{"compound": "Ta (elemental tantalum)", "space_group": "Im-3m, no. 229", "system": "sheared along [11-1] on (123), cell otherwise free to relax", "method": "r2SCAN meta-GGA", "smallest Ta-Ta separation at the first maximum of stress, counted over the strain-free crystal's neighbours [Å]": 2.83, "largest Ta-Ta interatomic distance at the first peak in stress, among neighbors in the unstrained structure [Å]": 3.42}